Simulation summary

In5AlSb6 in C222 by PET-MAD-S 1.6 (machine-learned potential) → lowest optical phonon at the zone centre (negative if imaginary) 42.30 cm⁻¹
Al4N3P in R3m, No. 160 by PBEsol → lowest optical phonon at the zone centre (negative if imaginary) 95.59 cm⁻¹, reflectance at 589 nm 8.688 %, refractive index at 589 nm 1.762, extinction coefficient at 589 nm 0.300, refractive index at 193 nm 2.428, extinction coefficient at 193 nm 2.127